Calculated properties

Within r²SCAN+D3(BJ)-ATM, scheelite-type VScO₄ (space group I4₁/a) is found to have a formation energy of -3.14 eV/atom. Within mBEEF, In₃MgBa₂ (space group Cm) (+1.5% biaxial strain in the (001) plane) is found to have a DOS near EF (about ±0.2 eV) of 0.500 states/eV per atom. PbGe₈Si₃ (space group P3m1) (+1.5% shear strain between [1-100] and [11-20]) was studied in GFN1-xTB (tight binding) (remark: without LO-TO splitting), where its top zone-centre optical mode equals 374 cm^-1. Al₃Ag (space group C2/c) was studied in r²SCAN+SOC, where its average volume per atom equals 16.4 Å^3/atom. Within r²SCAN+D3(BJ), MoWSe₂S₂ (space group P1) is found to have an orientationally averaged effective hole mass (harmonic average) of 0.805 m_e, a highest phonon frequency at q = 0 for the cell used in the calculation of 432.3 cm^-1 and a formation energy referenced to the Cm phases of WMoSe₄ and WMoS₄ of -1.165 meV atom⁻¹. ordered CdS₀.₆Te₀.₄ (space group R3m) was studied in DFT (PBEsol) (remark: without LO-TO splitting), where its top zone-centre optical mode equals 285 cm^-1. Au₂SrBa₄S₈ (space group I4/mmm) was studied in DFT (PBEsol), where its formation energy equals -1.45 eV/atom. NiSrF₆ (space group R3̄m) (-4.5% biaxial strain in the (11-20) plane) was studied in HSE06 hybrid DFT, where its calculated E_gap equals 3.81 eV.